First-principles data

According to r2SCAN, an In atom (bonded to 5 O; 3.20 Å from the defect) at interstitial H (charge -1; as a hydroxyl; nearest metals Ga at 2.5 Å, In at 2.6 Å, In at 2.7 Å, In at 3.0 Å and In at 3.2 Å) in a-InGaZnO (In:Ga:Zn = 2:3:1) (remark: such values missed their lab check, which had only other elements; a learned potential made the glass; it may ionize in a larger cell; metals trap two of the electrons, and in HSE06 such forms are almost never as stable as charge +1; the sign means little, as η is near 1) has an indium-115 quadrupolar coupling C_Q of -119 MHz and an EFG asymmetry parameter η of 0.96. According to HSE06, V_Ga near the HfO2/(0001)-oriented GaN interface (GaN side of interface 1, the Ga-face (0001) of GaN facing HfO2, 6.1 Å in, 4 N neighbours) (remark: one site in one model; this method missed its lab check) has an effective correlation energy U_eff at charge state -1 of 0.39 eV. According to r2SCAN+rVV10//rev-vdW-DF2, CH3CH2O adsorbed on F-precovered Ru(0001) with 11.8 F atoms per nm² (in-plane cell area 1.02 nm²) (remark: the same calculation in rev-vdW-DF2 missed its lab check on clean surfaces) has an energy of formation from CH4(g), H2O(g) and H2(g) of 1.09 eV and an adsorption energy relative to that on the clean surface (positive = destabilized) of 0.37 eV. According to RPBE on rescaled rev-vdW-DF2 geometries, subsurface O_i below the stepped Ir(211) surface (1.4 O/nm², most stable site at depth ≤ 2.15 Å) (remark: the same calculation in rev-vdW-DF2 missed its lab check on pure metals) has an absorption energy (μ_O = E(H2O) − E(H2), gas-phase references, exothermic negative) of 4.11 eV and an E − E(O on surface) of 4.05 eV. According to transition-state theory on PBEsol with r2SCAN+rVV10's prefactor, a single Sb adatom at a densely packed step edge of Pt(100) (remark: the same calculation in r2SCAN+rVV10 missed its lab check on barriers) has a per-path rate constant for interlayer hopping down the step at 25 °C of 4.2e-10 s⁻¹, a per-path rate constant for interlayer hopping down the step at 100 °C of 1e-05 s⁻¹, a per-path rate constant for interlayer hopping down the step at 250 °C of 0.98 s⁻¹ and a per-path rate constant for interlayer hopping down the step at 400 °C of 570 s⁻¹. According to LDA, polar orthorhombic (Pca21) Hf0.5Zr0.5O2 with La on 6.25% of the cation sites and Ta on 6.25% of the cation sites ((001) film at 0% biaxial strain, one quasi-random Hf14Zr14La2Ta2O64 cell, uniform polarization reversal with the polar and spacer layers swapping roles) (remark: the same calculation in r2SCAN+rVV10 missed its lab check; real films switch at far lower fields) has an intrinsic coercive field for forward switching, from the steepest slope of the energy path of 9.9 MV/cm and a backward-switching intrinsic Ec, from the steepest gradient of the energy–polarization path of 10.0 MV/cm. At the r2SCAN+rVV10 level, SiHMe3 adsorbed on bare GaN(10-10) (coverage 1.01 per nm², intact) (remark: at best metastable, as a reacted form is lower in r2SCAN+rVV10) shows a net atoms-in-molecules (Bader) charge on the adsorbate of 0.08 e and a vacuum level shift ΔE_vac due to adsorption of -1.02 eV. At the binary-encounter-Bethe (BEB) theory on G0W0 levels//ωB97X-D3(BJ) level, gaseous GeOCl (name: chlorooxogermanium) (remark: not checked against measurements) shows an electron energy at the peak of the ionisation cross section of 72 eV. According to r2SCAN molecular dynamics, one impact of a neutral 25 eV Xe atom on Si(100)-(2×1), with one Br on each dimer atom (incident along the normal, aimed at a point 0.1 Å from the highest Si atom, on a line that passes 0.77 Å from Br 2.1 Å above the top and 0.10 Å from Si at the top, slab at 0 K, depths below the host's highest atom, negative above it) (remark: one trajectory, not a mean) has a slab kinetic energy at 1.3 fs of 0.00 eV, a slab kinetic energy at 11.6 fs of 0.00 eV, a slab kinetic energy at 22.3 fs of 0.01 eV, a slab kinetic energy at 33.3 fs of 0.15 eV, a slab kinetic energy at 45.8 fs of 3.42 eV and a slab kinetic energy at 48.8 fs of 5.56 eV. At the transition-state theory on r2SCAN+rVV10 with PBEsol's prefactor level, a S monomer on Pd(100) (remark: this method missed its lab check on barriers; the slab's magnetism may be an artefact) shows a k_hop per path along the easiest direction (T = 25 °C) of 2.3e-09 s⁻¹, a k_hop per path along the easiest direction (T = 100 °C) of 4.6e-05 s⁻¹, a k_hop per path along the easiest direction (T = 250 °C) of 3.7 s⁻¹ and a k_hop per path along the easiest direction (T = 400 °C) of 1900 s⁻¹. At the binary-encounter-Bethe (BEB) theory on G0W0 levels//ωB97X-D3(BJ) level, gaseous Sb(OH)2 (name: dihydroxoantimony) (remark: not checked against measurements) shows an electron energy at the peak of the ionisation cross section of 74 eV. At the RPBE on r2SCAN geometries level, Y on Rh's site in Rh (space group Fm-3m) (remark: not checked against measurements) shows a solution energy of Y relative to bulk Y of -0.91 eV. According to r2SCAN-D4/SMD//B3LYP-D4, the aqueous cleavage of the Ge-Ge bond of Ge(OH)2-Ge on an edge of a ten-atom cage cut from germanium and capped with H, as on a (100) face (a cluster model of germanium) by HF2⁻ (associative pathway, 3 additional explicit waters, etchant concentration 1 mol/L) (remark: this method missed its lab check; ωB97M-V's barriers for Ge and SiGe are far above those from measured etch rates) has a free energy of activation ΔG_act (25 °C, max. rise from reactants or any prior minimum) of 97.3 kJ mol⁻¹ and a log10 k (Eyring, per bond, k in s⁻¹, 25 °C, 1 M etchant) of -4.2. At the PBEsol on rescaled r2SCAN geometries level, a free-standing (111) slab, 2.31 nm thick, of tetragonal TiAl (space group P4/mmm, tetragonal) (orientation relative to the four-atom cell axes, thickness of 10 atomic planes) (remark: this method missed its lab check on elements' work functions) shows a Φ of 4.38 eV. According to r2SCAN+rVV10, Hf0.5Zr0.5O2:Sr,Nb (6.25 and 12.5 cat%, respectively) in the monoclinic P21/c phase (fully relaxed, single Hf13Zr13Nb4Sr2O64 SQS) has an average effective coordination number of Nb of 6.2, a mean bond length around Nb of 2.031 angstrom, an average effective coordination number of Hf of 6.6, a mean bond length around Hf of 2.128 angstrom, an average effective coordination number of Zr of 6.7 and a mean bond length around Zr of 2.141 angstrom. At the HISS level, an As vacancy near the interface of In0.5Ga0.5As strained in-plane to the InP(001) lattice (In0.5Ga0.5As side of interface 1, d = 6.6 Å, NN = 2 Ga + 2 In) (remark: one site in one model; one charge is only metastable; the defect moves or rebonds away from this site; not converged with the cell's size; the same calculation in HSE06 missed its lab check) shows a Fermi level position above the In0.5Ga0.5As VBM where the stable charge state changes between -1 and -3 of 1.27 eV and a Fermi level position above the In0.5Ga0.5As VBM where the stable charge state changes between -2 and -3 of 1.13 eV. At the PBEsol ΔSCF on r2SCAN+rVV10 geometries level, an O atom (bonded to H and C; accepting an H bond from O, donating 2 H bonds to O) of intact adsorbed 2,2,6,6-tetramethyl-3,5-heptanedione (enol) on amorphous Al2O3 surface at a coverage of 7.2 OH per nm² (θ = 0.45 nm⁻²) (remark: its lab check passed, but had no case like this; one small patch, and a learned potential made the glass; the surface is metastable, as it has a lower form) shows an EB(O 1s) (adsorbate-free surface E_vac = 0, calibrated to one experimental line) of 538.86 eV and an EB(O 1s) − EB(substrate O 1s) of 2.82 eV. At the rev-vdW-DF2//r2SCAN+rVV10 level, the reaction O-Zr(OtBu)3* + H2O → O-Zr(OH)(OtBu)2* + tBuOH (co-reactant's ligand exchange; following O-H* + Zr(OtBu)4 → O-Zr(OtBu)3* + tBuOH; the grafted Zr is bonded to two O of the surface) on hydroxylated m-ZrO2(-111) slab carrying 4.5 bridging OH groups per square nanometre (in-plane supercell area of 1.33 nm²) (remark: not checked against measurements) shows an E_ads before reaction (negative = bound) of -1.12 eV, an energy of reaction ΔEr (reactants and products both separated) of -0.17 eV, a ΔE (separated reactants → adsorbed products, before desorption) of -0.61 eV and a desorption energy of the gaseous byproduct of 0.45 eV. According to r2SCAN, a Se-on-O substitution (SeO) in normal spinel MgAl2O4 (remark: this charge state isn't settled) has a selenium Bader net charge at a total defect charge of +3 of 0.16 e and a selenium Bader net charge at a total defect charge of +2 of -0.42 e. According to r2SCAN+rVV10, the reaction Cu* + Cl* + Htfac(g) → Cu(tfac)* + HCl(g) (tfac = trifluoroacetylacetonate) at a top Cu atom (originally bonded to 3 Cl) on CuCl(110) (1.60 nm² cell) (remark: not checked against measurements; the whole slab distorted, so it may not be the real surface) has a reaction energy for uptake of the ligand of 0.53 eV. At the ωB97M-V/C-PCM//B3LYP-D4 level, the aqueous reaction HCl + Hf(OH)(OSiH3)3 → SiH3(OH) + HfCl(OH)(OSiH3)2 (undissociated molecules at 1 mol/L in pure water, no explicit solvent) (remark: checked against only a few measurements) shows a ΔG at 25 °C of -17.0 kJ mol⁻¹. According to r2SCAN+rVV10//rev-vdW-DF2, the reaction Al(CH3)2Cl* → Al(CH3)2* + Cl* on Al/Ir-terminated IrAl(110) precovered with 7.8 Cl per nm² (in-plane cell area 1.02 nm²) (remark: the same calculation in rev-vdW-DF2 missed its lab check on clean surfaces' barriers; the surface itself rearranges; the layer rearranges into a higher form than its reference, and a lower one may exist; an adsorbed state may be short-lived; it may split as it lands; no saddle was found on the path; the reactant is unbound in this method, so this means little) has an E_max(proposed path) − E(adsorbed reactant) of 0.81 eV. According to LAK on r2SCAN geometries, a Zn atom (bonded to 5 O; 2.59 Å from the defect) at interstitial H (charge -1; as a hydroxyl; nearest metals In at 2.3 Å, Zn at 2.3 Å, Zn at 2.6 Å, In at 2.7 Å and In at 2.8 Å) in amorphous In-Ga-Zn oxide (In:Ga:Zn = 3:1:1) (remark: such values missed their lab check; a learned potential made the glass; it may ionize in a larger cell; metals trap two of the electrons, and in HSE06 such forms are almost never as stable as charge +1) has a ⁶⁷Zn NMR quadrupolar coupling parameter C_Q of -19.6 MHz. At the r2SCAN+rVV10 level, layered hexagonal (held flat) ZnO with Na on 8.33% of the cation sites and In on 8.33% of the cation sites (stress-free, one quasi-random Zn40Na4In4O48 cell) (remark: not checked against measurements) shows a unit-cell parameter a of 3.471 angstrom and a c of 4.466 angstrom.